Mo on the Al site in zinc-blende AlP (+1 charge state with 2 unpaired e⁻) was studied in DFT (r2SCAN), where its distance from Mo to P (the 4 nearest P) equals 2.38 Å and its stretching force constant between Mo and P (the 4 nearest P) equals 9.2 eV/Å².
Within DFT (r2SCAN), Mo on the In site in zinc-blende InP (+1 charge state with 2 unpaired e⁻) is found to have a distance from Mo to P (the 4 nearest P) of 2.39 Å and a stretching force constant between Mo and P (the 4 nearest P) of 8.1 eV/Å².